Computed values

formula, symmetry, functional, remark, net magnetic moment μ [μ_B/atom]
NiNb4P, I422, r2SCAN+rVV10, -, 0.00
PtCa3Sr, Pm-3m, r²SCAN, -, 0.00
Cd3Ca3H2, P4mm, r²SCAN, -, 0.00
VSmO4, I41/a, GGA-PBEsol, 4f moments left out, 0.00
cubic double perovskite CuBiCs2Br6, -, r²SCAN, -, 0.00
Th3O5Br2, C2/m, r²SCAN, -, 0.00
CdCsSb, P63/mmc, r2SCAN+rVV10, -, 0.00
K2Cs, P63/mmc, r²SCAN, -, 0.00
BiSe, I4/mmm, r2SCAN+rVV10, -, 0.00
HgTl4Br6, Im-3m, r2SCAN+rVV10, -, 0.00
Ba2Ge, Pnma, r2SCAN+rVV10, -, 0.00
NaCs2BP2, C2/m, r2SCAN+rVV10, -, 0.00